Formula, Symmetry, System, experimental value, Method, Remark, Result
Pd3In, Pm-3m, "Sc-on-Pd substitution (Sc_Pd), sublattice concentration 1/24", -, PBEsol, -, density of states within about 0.4 eV of the Fermi level 0.560 states/eV per atom
Y5Rh2Pd, Fmmm, "neutral interstitial N atom (N_i), 32-atom supercell", -, HSE06, -, density of states within about 0.4 eV of the Fermi level 0.609 states/eV per atom
Mg2HfIn, P4/mmm, "neutral antisite In on the Mg sublattice (In_Mg), 32-atom supercell", -, r²SCAN, -, density of states within about 0.4 eV of the Fermi level 0.391 states/eV per atom
PdTl2F5, P4/mmm, -, -, r²SCAN-L, -, density of states within about 0.4 eV of the Fermi level 0.106 states/eV per atom
Sc2AsSb, P6_3/mmc, "Sn-on-Sb substitution (Sn_Sb), sublattice concentration 1/8", -, BEEF-vdW, -, density of states within about 0.4 eV of the Fermi level 0.321 states/eV per atom
AuInSn, P6_3mc, -, -, r²SCAN+SOC, -, density of states within about 0.4 eV of the Fermi level 0.393 states/eV per atom
SrRh2Ga2, Cmme, -, -, v2-sregTM, -, density of states within about 0.4 eV of the Fermi level 0.410 states/eV per atom
V3Mn2Co, P4/mmm, "neutral missing Mn atom (Va_Mn), 24-atom supercell", -, PBEsol, -, density of states within about 0.4 eV of the Fermi level 0.912 states/eV per atom; spin polarisation near the Fermi level 23.15 %; net spin moment of the cell 5.252 μB; largest spin moment on one atom 1.057 μB
TiCu2Al, P4mm, "Sc-on-Ti substitution (Sc_Ti) (site 2 of 3), sublattice concentration 1/12", -, LDA, -, density of states within about 0.4 eV of the Fermi level 0.503 states/eV per atom
TiAl2, I41/amd, "Pd substituting for Al (next to 8 Al and 4 Ti), 6.25% Pd", -, TM, -, density of states within about 0.4 eV of the Fermi level 0.476 states/eV per atom
TaNi3, P6_3/mmc, "neutral missing Ta atom (V_Ta), 24-atom supercell", -, HSE06, -, density of states within about 0.4 eV of the Fermi level 0.275 states/eV per atom
Ti5Co3, P4/mmm, "Pd-on-Co substitution (Pd_Co) (13-fold site), sublattice concentration 1/12", -, SOGGA, "doubtful: the cells may be in different spin or electronic states, so their differences needn't come from the stated change", density of states within about 0.4 eV of the Fermi level 1.066 states/eV per atom; net spin moment of the cell 5.029 μB; largest spin moment on one atom 0.784 μB
HfTi3V6Mo4, Cm, -, -, r²SCAN, -, density of states within about 0.4 eV of the Fermi level 1.293 states/eV per atom; energy of mixing from Ti2V3Mo2 and Hf2V3Mo2 in the R-3m structure 2.483 meV/atom
MgSc2In, Fm-3m, "Ca substituting for Mg, 1 in 8", -, PBEsol, -, density of states within about 0.4 eV of the Fermi level 0.880 states/eV per atom
CaNi8, I4/mmm, -, -, r²SCAN+rVV10, -, density of states within about 0.4 eV of the Fermi level 1.102 states/eV per atom; spin polarisation near the Fermi level -73.47 %; largest spin moment on one atom 0.701 μB
CoGa2, P4/mmm, -, -, r²SCAN, -, density of states within about 0.4 eV of the Fermi level 0.483 states/eV per atom
Nb2W2Ge3Si5, Pmm2, "Sb substituting for Ge (site 2 of 3), 1 in 6", -, PBEsol, -, density of states within about 0.4 eV of the Fermi level 0.277 states/eV per atom
YZr2Cu9, R-3m, -, -, HSE06, "doubtful: the average over energy may be far from the value at the Fermi level itself, and can even change the other way", density of states within about 0.4 eV of the Fermi level 0.500 states/eV per atom
Ti2V2GeSi, P4mm, "neutral missing Ti atom (Va_Ti) (next to 1 Ge and 4 Si), 24-atom supercell", -, r²SCAN, -, density of states within about 0.4 eV of the Fermi level 0.678 states/eV per atom
Ta4V3, P6/mmm, -, -, HSEsol, -, density of states within about 0.4 eV of the Fermi level 0.703 states/eV per atom
BaSrMg2Si2, P4mm, "P-on-Si substitution (P_Si) (site 2 of 2), sublattice concentration 1/16", -, TM, doubtful, density of states within about 0.4 eV of the Fermi level 0.287 states/eV per atom
V3Mo5, P4/mmm, "Ti-on-vanadium substitution (Ti_V) (site 2 of 2), dopant: Ti, 16.7%", -, HSE06, -, density of states within about 0.4 eV of the Fermi level 0.551 states/eV per atom
Y3Pt12Sn, P4/mmm, "neutral interstitial O atom (O_i), 32-atom supercell", -, PBEsol, -, density of states within about 0.4 eV of the Fermi level 0.544 states/eV per atom
MnFeSi2, P4/mmm, "neutral missing Si atom (V_Si), 32-atom supercell", -, r²SCAN, "doubtful: the cells may be in different spin or electronic states, so their differences needn't come from the stated change", density of states within about 0.4 eV of the Fermi level 0.385 states/eV per atom; net spin moment of the cell 8.475 μB
α-WP2, -, -, -, HSE06, -, density of states within about 0.4 eV of the Fermi level 0.207 states/eV per atom
MgZr3Rh4, R-3m, -, -, r²SCAN+SOC, -, density of states within about 0.4 eV of the Fermi level 0.721 states/eV per atom
CaIrO3, Cmcm, "Sb substituting for Ir, 1 in 6", -, r²SCAN+rVV10, -, density of states within about 0.4 eV of the Fermi level 0.415 states/eV per atom
SrMgAu2Ge2, C2/m, "In substituting for Au, 1 in 8", -, HSE06, -, density of states within about 0.4 eV of the Fermi level 0.333 states/eV per atom
Ag12Al5Ga, P-62m, -, -, r²SCAN, -, density of states within about 0.4 eV of the Fermi level 0.262 states/eV per atom; energy of mixing from Ag2Al and Ag2Ga in the P-62m structure 1.273 meV/atom
BaAgAlGe2, I-4m2, -, -, PBEsol, doubtful: it relaxed to a cell whose proportions differ from the given one's by over 8%, density of states within about 0.4 eV of the Fermi level 0.372 states/eV per atom
α-MnS, Fm-3m, -, "ordered moment 5 μB (α, for Mn, low temperature, neutron diffraction)", MS-PBEl, -, density of states within about 0.4 eV of the Fermi level 0.170 states/eV per atom; spin polarisation near the Fermi level 49.91 %; largest spin moment on one atom 4.514 μB
1T-VSe2, P-3m1, "Sn substituting for V, 1 in 9", -, rev-vdW-DF2, not the ground state; doubtful, density of states within about 0.4 eV of the Fermi level 0.663 states/eV per atom